Computed values

InAlN2 (space group #26), vacancy on the In sublattice (V_In), chemical potential limit: equilibrium with host decomposition phases
functional: r2SCAN with HSE06 band edges
energy of formation for net charge +3 with the electron chemical potential at the VBM: 3.89 eV
energy of formation for net charge +2 with the electron chemical potential at the VBM: 4.75 eV
energy of formation for net charge 0 with the electron chemical potential at the VBM: 5.99 eV
energy of formation for net charge -1 with the electron chemical potential at the VBM: 7.43 eV
energy of formation for net charge -2 with the electron chemical potential at the VBM: 9.33 eV
energy of formation for net charge -3 with the electron chemical potential at the VBM: 11.85 eV

β-Ga2O3 (space group #12), V_O-mediated C_O diffusion, net charge 0
functional: DFT-HSE06
migration barrier along [0 1 0]: 2.70 eV
peak energy of the highest guest-atom jump: 2.19 eV

BaGaF5 (space group #19), Si on the Ga site (Si_Ga), in the growth environment that most promotes this defect
functional: r2SCAN with HSE06 band edges
remark: further charges may be stable
energy of formation for net charge +1 with the electron chemical potential at the VBM: -5.09 eV
energy of formation for net charge 0 with the electron chemical potential at the VBM: 1.40 eV
energy of formation for net charge -1 with the electron chemical potential at the VBM: 10.48 eV

C15 Laves phase BaPt2, (1 0 0)-oriented surface, Ba termination above 2 Pt and, on the other side, 2 Pt termination above Ba
functional: DFT-r2SCAN
mean E_surf: 1.07 J/m^2
directionally averaged mean tensile surface stress f: 1.8 N/m

Ag2FeGeSe4 (space group #31), (1 1 0)-oriented surface, Fe termination above Se, from the bulk band edges
functional: DFT-r2SCAN
valence band maximum below the vacuum level: 5.23 eV

C8H14ClGaN6S2 (space group #2), small hole polaron
functional: r2SCAN+rVV10
polaron binding energy: 0.23 eV
level energy relative to the VBM (E − E_VBM): 0.56 eV
distortion energy E_dist: 0.33 eV
hopping barrier: 0.23 eV

W17O47 (space group #10), (1 0 0)-oriented surface, O termination above O, W and O
functional: DFT-r2SCAN
scalar surface stress ½ Tr f (positive if tensile): 0.8 N/m

Ga2TeS2 (space group #9), antisite S on the Ga sublattice (S_Ga), Wyckoff position 4a (0, 0.07, 0)
functional: r2SCAN+rVV10 with HSE06 band edges
ε(+/0) − Ev: 0.72 eV
Ec − ε(+/0): 1.80 eV
ε(0/-) − Ev: 1.06 eV
Ec − ε(0/-): 1.47 eV
ε(-/2-) − Ev: 1.86 eV
Ec − ε(-/2-): 0.67 eV

anti-bixbyite Mg3P2, Li at an interstitial site (Li_i)
functional: r2SCAN with HSE06 band edges
ε(+/0) − Ev: 2.20 eV
Ec − ε(+/0): 0.04 eV

orthorhombic W2C, Cr at infinite dilution
functional: DFT-r2SCAN
remark: it replaces W
solution energy at the solubility limit: 0.02 eV
solute-induced volume change: -2.2 Å³ per solute atom
magnetic moment of the solute atom: 2.0 μ_B

cubic Ag2O, (2 2 1)-oriented surface, half a plane of Ag termination above O
functional: DFT-r2SCAN
surface energy γ: 0.67 J/m^2

VF3 (space group C2/c), (100) surface, ending in half a plane of F over F and V, from the bulk band edges
functional: DFT-HSE06
valence band maximum below the vacuum level: 8.31 eV

LiCrSi2O6 (space group #14), (0 1 0)-oriented surface, half a plane of Li2O4 termination above CrSi2O2, O, O, O, O, CrSi2O2 and Li2O4
functional: r2SCAN+U
surface relaxation Δz of the outer Li atoms (relative to the slab center, outward positive): 0.46 Å
surface relaxation Δz of the outer O atoms (relative to the slab center, outward positive): 0.02 Å

Sc3Co2Ge3 (space group Cmcm), (100) surface, ending in Sc3Co2Ge3 over Sc3Co2Ge3
functional: DFT-r2SCAN
scalar surface stress ½ Tr f (positive if tensile): 1.1 N/m

Y3C (space group #71), (0 1 3)-oriented surface, half a plane of Y termination above half a plane of Y, half a plane of C, half a plane of Y, half a plane of Y and Y
functional: r2SCAN+rVV10
scalar surface stress ½ Tr f (positive if tensile): 0.3 N/m

Sc4N3 (space group #166)
functional: DFT-r2SCAN
cell volume per atom: 13.4 A^3/atom

PbC12N4H10Br2 (space group #2), S on the N site (S_N), on the 2i (0.49, 0.56, 0.47) site
functional: DFT-HSE06
remark: further charges may be stable
ε(+/0) − Ev: 0.71 eV
Ec − ε(+/0): 1.79 eV

Ba4Ru3O10 (space group #64)
functional: DFT-r2SCAN
Ru–O nearest-neighbor distance: 1.91 Å
Ba–O nearest-neighbor distance: 2.61 Å

scheelite-type SrZnF4, O on the F site (O_F), in the growth environment that most promotes this defect
functional: r2SCAN with HSE06 band edges
midgap formation energy: 1.70 eV

chalcopyrite MgGeP2, Co on the Mg site (Co_Mg)
functional: r2SCAN with HSE06 band edges
emission bandwidth at 300 K for hole capture by a center of charge -1: 0.25 eV

Y6Bi2SbTe3 (space group C2/m), (001) surface, ending in half a plane of Te over Y and Bi
functional: r2SCAN+rVV10
surface relaxation Δz of the outer Te atoms (relative to the slab center, outward positive): 0.02 Å

FeRh4Ge2 (space group R-3m), (01-12) surface, ending in Fe over 2 Rh and, on the other side, ending in 2 Rh over 2 Ge
functional: DFT-r2SCAN
mean E_surf: 1.90 J/m^2
directionally averaged mean tensile surface stress f: 1.5 N/m

YbRhSn (space group P-62m), (11-21) surface, ending in RhSn over Yb
functional: DFT-r2SCAN
vacuum work function: 4.05 eV

monoclinic ZrO2 (space group P21/c), C on O's site next to Ti on Zr's site
functional: DFT-HSE06
metastable ε(2+/+) − Ev: 3.40 eV
metastable Ec − ε(2+/+): 1.81 eV
metastable ε(+/0) − Ev: 3.16 eV
metastable Ec − ε(+/0): 2.05 eV
metastable ε(0/-) − Ev: 3.40 eV
metastable Ec − ε(0/-): 1.81 eV